Calculated properties

r2SCAN meta-GGA predicts that RbZr2(PO4)3 (R-3c) has a hole–LO-phonon Fröhlich coupling αh of 5.79 and a mean longitudinal optical phonon energy of 69 meV.

r2SCAN+rVV10 and r2SCAN gives C2H5CdN3O5S (P-1) a hole–LO-phonon Fröhlich coupling αh of 13.2 and a mean longitudinal optical phonon energy of 37 meV.

r2SCAN+rVV10 and r2SCAN gives Te₂SO₇ (Pmn2₁) a hole–LO-phonon Fröhlich coupling αh of 5.00, a hole-polaron binding energy Eb of 299 meV and a mean longitudinal optical phonon energy of 55 meV.

r2SCAN+rVV10 and r2SCAN gives Ga2Te3 (Imm2) a hole–LO-phonon Fröhlich coupling αh of 0.497, a hole-polaron binding energy Eb of 11 meV, a polaronic hole mass of 0.69 m_e and a mean longitudinal optical phonon energy of 22 meV.